crystal  space group  system  functional  result  experiment
MnP-type RhSb  -  -  the Boltzmann equation for a metal (on r2SCAN's electron-phonon coupling, with PBEsol's spin-orbit correction)  conduction-electron mean free path at 300 K calculated with r2SCAN plus any correction for spin-orbit interaction 7.4 nm; phonon contribution to the electrical resistivity at 300 K at the r2SCAN level, with any spin-orbit coupling (SOC) correction included 34.80 μΩ·cm; r2SCAN square-wire resistivity ρ (w = 8 nm, T = 300 K, any SOC correction included) 51.5 μΩ·cm; electron transport relaxation time τ$_{tr}$ at 300 K (Drude model, r2SCAN, incl. any SOC correction) 11.9 fs; maximum-to-minimum directional resistivity ratio from r2SCAN with any spin-orbit coupling correction 1.52; lowest principal value of ρ$_{e}$-ph at 300 K from r2SCAN with any correction for spin-orbit interaction 28.89 μΩ·cm  -
Ni$_{6}$SnZn  Fm$\bar{3}$m, no. 225  -  r2SCAN  cell volume per atom 12 Å3/atom  -
GeO$_{5}$Pb$_{3}$  P2$_{1}$, no. 4  gap: own, wavelength: 193, period: 100, width: 30, height: 150  Meep, on r2SCAN+rVV10  ER of the wire-grid polarizer (WGP) at 193 nm 31.7 dB; 193 nm transmittance as a wire-grid polarizer 28 %  -
B20 CoSi  P213  -  r2SCAN, quasi-harmonic to first order  α$_{V}$/3 at 300 K (r2SCAN) 8.7 ×10⁻⁶ K⁻¹; average linear thermal expansion coefficient from 300 to 1000 K calculated with r2SCAN 9.8 ×10⁻⁶ K⁻¹; r2SCAN Grüneisen parameter γ at 300 K 1.86; constant-volume thermal pressure coefficient at 300 K from the r2SCAN functional 6.20 MPa/K  linear thermal expansion coefficient 11.1 10⁻⁶/K (293 to 1073 K)